When CsClF2 in R-3m is calculated with r2SCAN+D4, the me* is 1.71 m_e.

When CuZnInSe3 in Cm is calculated with HSE06, the me* is 0.10 m_e.

We ran r2SCAN on Na2ScPS4 in P2/m and found that its me* is 0.30 m_e.

We ran PBEsol on HgIn2Te2Se2 in P2 and found that its me* is 0.07 m_e.

When CdZn4S4Se in R3m is calculated with PBEsol, the me* is 0.14 m_e.

When Rb3KI4 in Cmmm is calculated with TASK, the me* is 0.39 m_e.

We ran PBEsol on Bi4Se3O4 in Amm2 and found that its me* is 0.37 m_e.

When Mg3HgS4 in P-43m is calculated with GAM, the me* is 0.24 m_e.